Calculated properties

DD-PBE0 on HSE06 geometries predicts that a substitutional Ir impurity at the Al site (Ir_Al) in 2H-AlN (charge -2, spin 1, about C3v symmetry, nucleus: Al with 4 N at 1.87 to 1.90 Å, 5.16 Å from the atom with the most spin, mean of 6 alike) (remark: the isotropic part lacks core polarization) has an isotropic component of the aluminum-27 hyperfine interaction of 1.33 MHz and a ²⁷Al anisotropic hyperfine constant b (A∥ = a + 2b) of 0.24 MHz.
HSE06 gives a substitutional Be impurity at the Al site (Be_Al) in alpha-Al2O3 (space group R-3c) (charge 0, spin 1/2, about C1 symmetry, nucleus: Al with 6 O at 1.85 to 1.96 Å, 1.9 Å from the atom with the most spin) (remark: the isotropic part lacks core polarization) an isotropic component of the aluminum-27 hyperfine interaction of -18.4 MHz and a ²⁷Al anisotropic hyperfine constant b (A∥ = a + 2b) of 1.06 MHz.